Simulation summary

Within r2SCAN, MnPt2Al (Cmmm) (remark: not the ground state) is found to have an atomic volume of 14.6 A^3/atom.

Ba₄SrCaN₂Bi₂ (Cmmm) was studied in HSE06, where its atomic volume equals 31.5 A^3/atom.

SrIn₂ (P6/mmm) was studied in PET-OMAD-S (machine-learned potential), where its atomic volume equals 28.9 A^3/atom.

InAl11O17 (P63/mmc) was studied in r2SCAN+rVV10, where its atomic volume equals 10.6 A^3/atom.

Within AM05, MgSc2Fe (P4/mmm) (-1% biaxial strain in the (001) plane) is found to have an atomic volume of 18.8 A^3/atom.

CdZn2S3 (P3m1) was studied in MACE-MPA-0 (machine-learned potential), where its atomic volume equals 22.1 A^3/atom.

Within PET-MAD-S 1.6 (machine-learned potential), LiGe₂ (R-3m) (uniaxially strained by +1% along [0001]) is found to have an atomic volume of 20.2 A^3/atom.

Within PBEsol, AgAu3Hg4S4 (P-1) (-1.5% biaxial strain in the (100) plane) is found to have an atomic volume of 23.3 A^3/atom.

WMo₂ (P-1) (at a pressure of 15 GPa) was studied in PBEsol, where its atomic volume equals 14.8 A^3/atom.

TiNbCo₄Ag₂ (P-4m2) was studied in MACE-MPA-0 (machine-learned potential), where its atomic volume equals 13.7 A^3/atom.

Within AM05, Sr₃SnSe (Pm-3m) is found to have an atomic volume of 38.3 A^3/atom.

ReNi₄ (I4/m) was studied in HSE06, where its atomic volume equals 11.1 A^3/atom.

Hf₃AlP (Cmcm) was studied in HSE06, where its atomic volume equals 19.8 A^3/atom.

Within r2SCAN+rVV10, SrScPt₂Ga₂ (P-3m1) is found to have an atomic volume of 20.4 A^3/atom.

Within MACE-MPA-0+D3(BJ) (machine-learned potential), C3H3BrN2O3 (P21/m) is found to have an atomic volume of 13.2 A^3/atom.

V₄Mo₃Ru₂ (P-3m1) (at a pressure of 8 GPa) was studied in PBEsol, where its atomic volume equals 13.4 A^3/atom.

Ag₄Co (Ibam) was studied in PET-OMat-S (machine-learned potential), where its atomic volume equals 16.9 A^3/atom.

K₂MgCoH₆ (P-3m1) was studied in MACE-MPA-0 (machine-learned potential), where its atomic volume equals 13.4 A^3/atom.

Hf₂Cr (C2/m) was studied in HSE06, where its atomic volume equals 18.5 A^3/atom.

Y₃IrZn₂ (P4/mmm) was studied in MS-B86bl, where its atomic volume equals 21.9 A^3/atom.

Within PBEsol, MnHg₃Se₄ (P-43m) (-0.5% isotropic strain within the (111) plane) is found to have an atomic volume of 27.4 A^3/atom.

InMnGe (P4/nmm) was studied in PBEsol, where its atomic volume equals 16.8 A^3/atom.

In₂SnGeGa₂S₆ (Amm2) was studied in PBEsol, where its atomic volume equals 20.4 A^3/atom.

Within r2SCAN, Cu₂GaAlS₄ (I-4) (uniaxially strained by +3% along [110]) is found to have an atomic volume of 18.7 A^3/atom.